{"formula": "La3YLu2O9", "sg": "P3m1", "xc": "HSE06", "remark": "doubtful", "hole eff. mass (directional harmonic avg.) [m_e]": 1.791}
{"formula": "Cs2TlAlCl6", "sg": "Fm-3m", "case": "-0.75% biaxial strain in the (111) plane", "xc": "r2SCAN", "hole eff. mass (directional harmonic avg.) [m_e]": 1.311, "elastic strain energy [meV/atom]": 0.370, "avg. in-plane stress (+ = tension) [GPa]": -0.190}